First-principles data

Q: What does HSE06 give for a neutral Ar interstitial in YAlSi (I41md) (30-atom cell)?
A: The N(E) within ~0.4 eV of E_F is 0.278 states/eV per atom.

Q: What does rMS-RPBEl give for tungsten incorporated on the indium sublattice in rock-salt indium(III) phosphide (1-in-16 replacement)?
A: The N(E) within ~0.4 eV of E_F is 0.373 states/eV per atom.

Task: estimate the optB88-vdW result for cubic Pd13Te3 (Fd-3m).
Answer: N(E) within ~0.4 eV of E_F 0.609 states/eV per atom

Q: What does r²SCAN+D3(BJ) give for neutral boron at an interstitial site in tetragonal Ba2La4Sb3O2 (I4/mmm) (33-atom host supercell)?
A: The N(E) within ~0.4 eV of E_F is 0.404 states/eV per atom.